B$_2$Re (P6$_3$/mmc, no. 194) by r²SCAN → frequency of the lowest Γ-point optical mode (negative values denote imaginary frequencies) 41.62 cm⁻¹
CaCl$_2$Hg (R$\bar{3}$m, no. 166) by r²SCANh → computed energy gap 3.92 eV
Au$_4$Nb (C2/m, no. 12) by BEEF-vdW → average volume per atom 18.2 Å^3/atom
Hg$_7$S$_5$Se$_2$ (R3m, no. 160), at the lattice parameters of Cd$_7$S$_5$Se$_2$ by GGA-PBEsol → average nearest-neighbor distance 2.543 Å, average Hg-site bond length (4 nearest neighbors) 2.555 Å
AsAu$_2$CuSe$_4$ (I$\bar{4}$2m, no. 121) by HSE06 (remark: without LO-TO splitting) → highest optical phonon frequency at Γ 253 cm⁻¹
Ag2MgSiS3Se (Cm) by r²SCAN → electron effective mass 0.23 m_e
Al$_2$As$_3$Ga$_2$P (R3m, no. 160), at the lattice parameters of In$_2$Al$_2$PAs$_3$ by HSE06 → computed minimum direct energy gap 1.233 eV
LiTlS (P3m1) by r²SCAN → average volume per atom 24.6 Å^3/atom
AgPdSc (Fmm2, no. 42) by GGA-PBEsol → density of states within about 0.4 eV of the Fermi energy 0.549 states/eV per atom, highest Gamma-point phonon wavenumber of the calculated cell 243.6 cm⁻¹
CuRhScSi (F$\bar{4}$3m, no. 216) by OFR2 → enthalpy of formation -0.58 eV atom⁻¹
Ag$_4$ScTi$_3$ (I4mm, no. 107), at the lattice parameters of Zr$_3$ScAg$_4$ by GGA-PBEsol (remark: without LO-TO splitting) → highest optical phonon frequency at Γ 234 cm⁻¹
Cr3Si (Pm-3n) by PBEsol+DMFT → computed energy gap 0.00 eV [expt.: band gap 0 eV (A15, metallic, no gap)]